DFT results

According to DFT-LDA, the (001) α-PbCl2 surface (14.9 Å film) (remark: doubtful: it includes the strain energy of another functional's geometry) has a γ_surf of 0.45 J m-2.